{"compound": "rearranged F-bearing amorphous SiO2 surface in which 4.1 O atoms per nm² have each been replaced by 2 F", "system": "reaction O(surface) + 2 HF(g) → 2 F(surface) + H2O(g), in-plane supercell area: 1.45 nm2", "method": "r2SCAN+rVV10", "remark": "not checked against measurements; a rebuilt layer, which a real surface needn't reach; one patch of a glass that a learned potential made", "mean differential reaction energy over the range from zero to this coverage [eV]": -1.01, "average ΔE of reaction over the coverage range from 2.8 per nm² to the present coverage [eV]": -0.82}
{"compound": "gaseous ethylbenzene (PhEt)", "system": "C atom (bonded to 3 H and C), free gas-phase molecule", "method": "RPBE ΔSCF on r2SCAN+rVV10 geometries", "C 1s ionization potential (IP, relative to vacuum, aligned to one experimental line) [eV]": 290.40, "C 1s binding energy shift relative to C bonded to 4 H in gas-phase CH4 [eV]": -0.44}